DFT results

crystal & symmetry & system & method & remark & result \\
\hline
Mg2CdZn3O6 & Cm & - & PBE & doubtful: the differences between the cells may be largely numerical noise or rounding & effective mass of electrons 0.20 m_0 \\
Si$_2$N$_2$O & Cmc2$_1$ & +1% (100) biaxial strain & HSE06@PBE & - & calculated direct band gap 6.404 eV \\
Sc3AlO6 & R3 & - & PBE & - & VRH shear modulus G 88.03 GPa; Young's modulus E in the Hill approximation 227.2 GPa; single-crystal elastic constant C11 328.8 GPa; single-crystal elastic constant C12 152.3 GPa; single-crystal elastic constant C13 107.5 GPa \\
MgHgSeTe & R3m & - & MACE-MPA-0 (machine-learned potential) & - & cell volume per atom 32 A^3/atom \\
wurtzite BP & P6$_3$mc & +2% equibiaxial strain in (0001), other strain components zero & GFN1-xTB (tight binding) & - & energy relative to the unstrained structure 12.44 meV per atom; average of the two in-plane principal stresses (tension taken as positive) 7.949 GPa \\
Pb3GeSe4 & P4/mmm & - & LAK & - & hole eff. mass (directional harmonic avg.) 0.167 m_0 \\
TlInSSe & P4/mmm & - & PBEsol & doubtful: it includes the strain energy of another functional's geometry & formation enthalpy -0.3 eV per atom \\
BaHfC$_2$ & R3m & - & PBE & doubtful: it includes the strain energy of another functional's geometry & formation enthalpy 0.7 eV per atom \\
NaAgO & F$\bar{4}$3m & -2% (001) biaxial strain & PBEsol & - & crystal density 5.761 g/cm³; ⟨d$_{NN}$⟩ 2.396 Å; minimum first-shell coordination distance d$_{min}$ of Na 2.396 Å; distance from sodium to the furthest atom in its first coordination sphere 2.396 Å; strain component in the direction normal to (001) 1.192 % \\
Sr$_2$TiRuO$_6$ & I4/m & - & r2SCAN & - & DOS within ~0.2 eV of E$_F$ 0.585 states/eV per atom \\
YAu$_2$Si$_2$ & I4/mmm & - & MACE-MPA-0 (machine-learned potential) & - & cell volume per atom 19 A^3/atom \\
LiCuS$_2$ & Pnnm & -4.5% (010) biaxial strain & PET-OMAD-S+D3(BJ) (machine-learned potential) & - & energy relative to the unstrained structure 23.13 meV per atom; average of the two in-plane principal stresses (tension taken as positive) -5.922 GPa \\